Calculated properties

## Nb₂SiC [P6₃/mmc, #194]
r²SCAN results
net spin moment: 0.00 Bohr magnetons per atom

## PdKRbTeO₅ [P2₁/m, #11]
r²SCAN results
net spin moment: 0.00 Bohr magnetons per atom

## ScNi4Sn [F-43m], (100) surface, no spin
r²SCAN results
WF: 3.68 eV

## V₅O₉ [P1̄, #2]
r²SCANh results
calculated bandgap: 1.22 eV
lab value: band gap = 0.2 eV

## BiLiS₂ [I4₁/amd, #141], neutral bismuth monovacancy
r²SCAN+rVV10 results
change in net spin moment caused by a single vacancy: 0.00 μ_B

## cubic Ta₂N₃
r²SCAN results
atomic volume: 11.6 Å³ per atom

## PdGe₇V₁₆O₄₈ [P1̄, #2]
r²SCAN+U results
calculated bandgap: 1.07 eV

## Be4TeSe3 [Pmm2], (122) surface
r²SCAN+rVV10 results
surface formation energy: 0.64 J/m²

## LiBC [P6̄m2, #187]
r²SCAN results
mass density: 2.15 g/cm³
energy relative to competing phases: 18 meV atom⁻¹
cohesive energy per atom: 5.55 eV per atom
D(E_F): 0.04 per eV per atom

## HfTi3C3N [Pm]
r²SCAN results
net spin moment: 0.00 Bohr magnetons per atom

## Al₉Nb₂Zr₄Mg₂Sc₂ [P6̄m2, #187]
r²SCAN results
bulk elastic modulus: 107 GPa

## MnHgTeO₆ [P321, #150]
r²SCAN+U results
atomic volume: 11.9 Å³ per atom

## TcMo₃Nb₃ [Pnma, #62]
r²SCAN results
mass density: 9.64 g/cm³
energy relative to competing phases: 1 meV atom⁻¹
cohesive energy per atom: 6.28 eV per atom
D(E_F): 0.39 per eV per atom

## Al₂ScGe₂ [P3̄m1, #164], (011̄2) slab
r²SCAN results
WF: 4.24 eV

## SrLa2W2ReN9 [P3c1]
r²SCAN results
direction-averaged CLTE at room temperature (full QHA with r2SCAN): 7.1 10⁻⁶/K
degree of cancellation of the positive thermal expansivity contribution by negative-γ phonon modes at room temperature (r2SCAN meta-GGA): 1 %

## InTlPtPdBa [P4/nmm, #129], (100) slab
r²SCAN results
WF: 3.46 eV

## TiCu₂RaS₄ [Ama2, #40]
r²SCAN+rVV10 results
atomic volume: 22.2 Å³ per atom

## Hg₂Ag₅CuPd₈ [C2/m, #12]
r²SCAN results
net spin moment: 0.00 Bohr magnetons per atom

## Pb₄Ac₃ [Cmcm, #63]
r²SCAN+rVV10 results
net spin moment: 0.00 Bohr magnetons per atom

## CoGa₃B₄O₁₂ [P1̄, #2]
r²SCAN results
calculated bandgap: 2.16 eV

## GaCoY [Pnma, #62]
PBEsol results
atomic volume: 17.1 Å³ per atom

## TlPbCdIn5(OH)16F8 [P-1]
HSE06+D3 results
calculated bandgap: 3.30 eV

## TlVSiO5 [P3121]
r²SCAN+rVV10 results
atomic volume: 16.3 Å³ per atom

## HfPtSn [F-43m], start: r²SCAN
G₀W₀@r²SCAN results
minimum direct G0W0 band gap (r2SCAN starting point): 2.38 eV
E_g,dir − E_g (G0W0 on r2SCAN): 1.21 eV